Computed values

| formula | space group | case | theory | remark | result |
|---|---|---|---|---|---|
| SrFe<sub>2</sub>SnO<sub>6</sub> | P4/mmm | at 1.5 GPa | DFT-PBEsol | - | volume 10.7 Å³ per atom |
| TiPb<sub>2</sub>S<sub>6</sub> | P-3m1 | under biaxial strain of +0.75% in the (0001) plane | PBE+D3(BJ) | doubtful: the gap is so narrow that the bands may be crossed or inverted | computed band gap 0.02 eV |
| Fe<sub>2</sub>CoPd<sub>5</sub> | P4/mmm | under biaxial strain of -1.5% in the (100) plane | PET-OMat-S (machine-learned potential) | - | volume 13.8 Å³ per atom |
| HgPbO<sub>3</sub> | R32 | under biaxial strain of -2% in the (0001) plane | DFT-PBE | - | volume 15.0 Å³ per atom |